First-principles data

Calculations on AuBrI2Rb [No. 2] with DFT (PBE) yield a calculated band gap of 0.26 eV.
Calculations on Cl2LiNa(1 1 0) surface [No. 123] (t_film = 10.7 Å) with DFT (PBEsol) yield a surface energy of 0.13 J/m2.